Simulation summary

crystal, symmetry, method, refractive index in r2SCAN, birefringence in r2SCAN
ordered GeSe0.5S0.5, P2_1/m, "r²SCAN, on the structure from r²SCAN+rVV10, of the electrons alone, at long wavelengths", 3.436, 0.154
RbAgHfTe3, P2_1/m, "r²SCAN, on the structure from r²SCANh, of the electrons alone, at long wavelengths", 2.853, 0.995
Cu2SiTe3, Cc, "r²SCAN, on the structure from r²SCANh, of the electrons alone, at long wavelengths", 3.741, 0.376